Simulation summary

- diamond cubic Si (space group Fd$\bar{3}$m, No. 227), interstitial cobalt, charge 0, spin 1/2, about D3d symmetry, nucleus: Si with 4 Si at 2.33 to 2.36 Å, 4.49 Å from the atom with the most spin, mean of 6 alike: HSE06 (remark: not HSE06's ground state; the isotropic part lacks core polarization) ²⁹Si a$_{iso}$ -2.22 MHz, axial spin-dipolar term b of the ²⁹Si A-tensor (A∥ = a$_{iso}$ + 2b) -0.44 MHz
- 4H-SiC, nitrogen substitutional on carbon adjacent to a titanium substitutional on silicon, 4H polytype, charge 0, spin 1/2, on the hexagonal site of C and the quasi-cubic site of Si, about Cs symmetry, nucleus: Si with 4 C at 1.85 to 1.91 Å, 3.22 Å from the atom with the most spin: PBEsol on HSE06 geometries (remark: the isotropic part lacks core polarization) ²⁹Si a$_{iso}$ -35.8 MHz, axial spin-dipolar term b of the ²⁹Si A-tensor (A∥ = a$_{iso}$ + 2b) -1.45 MHz